Within r2SCAN, PdCo7 (Fm-3m) is found to have a site moments (Pd) of 0.31 μB.
Y6Sb3TeSe2 (C2/m) was studied in r2SCAN+rVV10, where its interband ε2 (3 eV) equals 8.9 and its interband ε2 (5 eV) equals 9.0.
Within r2SCAN+rVV10, YInTe2 (P2/m) is found to have an electron mass (at 11° from [10−1]) of 0.44 m_e, an electron mass (along b) of 0.69 m_e and an electron mass (at 3° from [101]) of 0.78 m_e.
MnLuRbS3 (Cmcm) was studied in r2SCAN+rVV10, where its formation energy equals -1.78 eV/atom.
Within HSE06, InVO4 (I41/amd) is found to have a calculated band gap of 4.16 eV.
Within r2SCAN+rVV10, CH3EuO7S (P43) is found to have a mean Bader basin volume (Eu) of 14.7 Å³, a mean Bader basin volume (H) of 3.0 Å³, a mean Bader basin volume (C) of 6.3 Å³, a mean Bader basin volume (S) of 3.3 Å³ and a mean Bader basin volume (O) of 14.7 Å³.
ZnRhCa2 (Amm2) was studied in r2SCAN, where its elastic constant (C11) equals 74.0 GPa, its elastic constant (C12) equals 30.4 GPa, its elastic constant (C13) equals 32.8 GPa, its elastic constant (C22) equals 66.4 GPa, its elastic constant (C23) equals 28.9 GPa and its elastic constant (C33) equals 68.2 GPa.
ZnMg2Ca2 (Cmc21) was studied in r2SCAN, where its volume equals 26.9 Å³/atom.
Within r2SCAN+rVV10, Np2AcTl3Te6 (C2/m) is found to have a nearest neighbours (Np–Te) of 3.17 Å, a nearest neighbours (Ac–Te) of 3.30 Å and a nearest neighbours (Tl–Te) of 3.40 Å.
GaAgSr2 (P21/m) was studied in r2SCAN, where its interband ε2 (0.5 eV) equals 61, its interband ε2 (0.75 eV) equals 50, its interband ε2 (1 eV) equals 29, its interband ε2 (1.25 eV) equals 16, its interband ε2 (1.5 eV) equals 15 and its interband ε2 (2 eV) equals 9.1.
Within r2SCAN, CuTlLi2Cl4 (Cmcm) is found to have an electron density of states mass of 2.0 m_e, an effective density of conduction states at 300 K of 7e+19 per cm³, a distance to the next conduction band of 0.06 eV, a hole mass of 1.5 m_e, a hole density of states mass of 1.5 m_e and an effective density of valence states at 300 K of 4.7e+19 per cm³.
Within r2SCAN+rVV10, ordered ZrI2.5Cl0.5 (Amm2) is found to have a hole mass (along a) of 0.14 m_e, a hole mass (along b) of 6.6 m_e and a hole mass (along c) of 15 m_e.